First-principles data

compound	symmetry	case	method	remark	result
KTlMnO2	Ama2	-	PBE+U	-	cell length a 6.976 angstrom; unit-cell parameter b 11.31 angstrom; unit-cell parameter c 10.02 angstrom
GaInN2	P-4m2	-	PET-OMAD-S (machine-learned potential)	-	atomic volume 13.3 A^3/atom
Ag5MnV	Cm	-	PET-OMat-S (machine-learned potential)	not the ground state; without LO-TO splitting	top zone-centre optical mode 183 1/cm
Hf2SrBaO6	P4/mmm	-	PBE	-	electron effective mass m* 0.49 m_0
Ti3NbSi2Ge2	Pmmm	-2% uniaxial strain along [001]	PBEsol	-	near-Fermi-level density of states (DOS, window half-width ≈ 0.2 eV) 0.598 states/eV per atom; E_strain 2.485 meV per atom; stress along the uniaxial loading direction (positive for tension) -2.653 GPa
NiMo	P4/mmm	+1.6% biaxial strain in the (001) plane, other dimensions held	r²SCAN	-	mean nearest-neighbor separation 2.662 angstrom; shortest center-to-vertex distance in the Ni coordination polyhedron 2.662 angstrom; largest Ni–ligand distance in the first coordination shell 2.665 angstrom
Ge2Bi2SeTe4	Cm	-	MACE-MPA-0 (machine-learned potential)	-	formation enthalpy -0.16 eV per atom
SnSiO4	P-3m1	-	HSE06	-	calculated band gap 3.57 eV